DFT results

Crystal & System & Functional & Remark & Transition-state interatomic distance of the F–H bond made in the reaction [angstrom] & d(C–H) at the TS (bond cleaved) [angstrom] & d(Si–F) at the TS (bond cleaved) [angstrom] & Lower-bound estimate of the transition structure's imaginary frequency [1/cm] \\
\hline
stepped (000-1) surface of 4H-SiC (bilayer step height), all other surface sites capped by H & reaction F* + H* → HF(g) (recombinative desorption) at an atom of a step's edge and a top atom bonded to it (Si-F and C-H), 2.62 nm² supercell & r2SCAN+rVV10 & the saddle may be that of another motion & 0.94 & 3.59 & 4.50 & 28 \\